Calculated properties

* entrance-channel complex of the gas-phase Ta(CH3)3Cl2 + AlCl3 → Ta(CH3)2Cl3 + Al(CH3)Cl2 exchange reaction, multiplicity: singlet: ωB97X-D3(BJ) r(Ta–C) of the scissile bond 2.15 angstrom, Ta-C MBO (bond broken on reaction) 1.17, r(Al–Cl) of the scissile bond 2.18 angstrom, Al-Cl MBO (bond broken on reaction) 0.88, Ta-Cl bond distance (bond that forms during the reaction) 2.80 angstrom, MBO(Ta–Cl) for the bond formed during the reaction 0.35